DFT results

DyCuAs2 (space group P4/nmm, no. 129) by r²SCAN -> density 8.42 g/cm³, energy above competing phases -30 meV/atom, states at Fermi level 0.19 per eV per atom